Computed values

wurtzite GaN (P63mc), Os on Ga's site, charge +2, spin 1/2, about Cs symmetry, nucleus: Ga with 4 N at 1.93 to 2.03 Å, 3.27 Å from the atom with the most spin, mean of 2 alike
functional: PBEsol on HSE06 geometries
⁶⁹Ga quadrupole coupling constant: 24.1 MHz
Voronoi spin population of the atom: 0.009 electrons